* CdRb₆Br₈F₃₂ (P222): r²SCAN+rVV10 average volume per atom 18 Å^3/atom